According to r2SCAN, Y3RhPt2Zn2In in Amm2 has a Rh quadrupolar asymmetry parameter ηQ of 0.17, a main component Vzz of the EFG tensor at Pt of 28.7 ×10²¹ V/m² and a Pt quadrupolar asymmetry parameter ηQ of 0.18.

At the r2SCAN+rVV10 level, KHgRuCl6 in P312 shows a Cl quadrupolar asymmetry parameter ηQ of 0.98.

According to r2SCAN+rVV10, BaAg2IrBr8 in P-1 has an Ag quadrupolar asymmetry parameter ηQ of 0.25.

According to r2SCAN, LiAgIrF6 in C2/c has a Li quadrupolar asymmetry parameter ηQ of 0.68.

At the r2SCAN level, VPt4Zn3 in P4/mmm shows a V quadrupolar asymmetry parameter ηQ of 0.08.

According to r2SCAN, NiRuIr3 in P21/m has a Ni quadrupolar asymmetry parameter ηQ of 0.15.

According to r2SCAN, NiRh4Pt3 in I4/mmm has a Rh quadrupolar asymmetry parameter ηQ of 0.47.

According to r2SCAN, LaPt2CuGa2 in Cmmm has a La quadrupolar asymmetry parameter ηQ of 0.26, a main component Vzz of the EFG tensor at Pt of -4.85 ×10²¹ V/m² and a Pt quadrupolar asymmetry parameter ηQ of 0.19.